First-principles data

According to transition-state theory on ωB97M-V//r2SCAN+rVV10, tricarbonyl(trimethylenemethane)ruthenium adsorbed on a full inhibitor layer of tris(dimethylamino)(methyl)silane (bound by SiMe(NMe2)3 + H* → SiC5H15N2* + C2H7N; 1.4 per nm²), less one molecule per cell, on amorphous SiO2 surface with an OH density of 4.1 nm⁻² (1.45 nm² supercell, gas pressure 10 Pa) (remark: not checked against measurements; one patch of a glass that a learned potential made; the slab has a lower form; with estimated vibrations) has a lg θ_eq for molecular adsorption at 250 °C, with no reactions considered of -6.3.
According to HSE06 on r2SCAN geometries, a Zn atom (neighbours O at 1.96, 1.96 and 2.15 Å; H at 1.73 Å; nearest metal Zn at 2.63 Å; 1.73 Å from the defect) at an O vacancy holding one H (charge +1; as H on metal; the missing O was bonded to 2 In and 1 Ga; nearest metals Ga at 1.9 Å, In at 2.4 Å, In at 2.9 Å, Zn at 3.3 Å and Zn at 4.0 Å) in amorphous InGaZnO4 with a low mass density of 4.75 g cm⁻³ (remark: such values missed their lab check; a learned potential made the glass) has a ⁶⁷Zn quadrupole coupling constant (C_Q) of 21.0 MHz and an electric field gradient asymmetry parameter of 0.75.
At the r2SCAN+rVV10 level, lone tantalum atom on a free-standing one-layer 1T-PtSe2 membrane with one missing Se atom in the top face (in its most strongly bound position) (remark: a lower state that displaces an atom of the sheet isn't counted; a site away from the opening is lower) shows a z − z_mid, with z_mid the mid-plane of the sheet of 0.03 Å, a QTAIM charge of Ta of 1.86 e, a Hirshfeld magnetic moment of Ta of 0.09 μB, a N↑ − N↓ of 1 μB, a r_min(Ta–Pt) of 2.42 Å and a r_min(Ta–Se) of 2.56 Å.
At the B2GP-PLYP-D3(BJ)//ωB97X-D3(BJ) level, the dissociation of gaseous MoBr(CO)3 into MoBr(CO)2 and CO (remark: not checked against measurements; a ground state's spin is unsure) shows a bond dissociation energy at 0 K of 2.13 eV.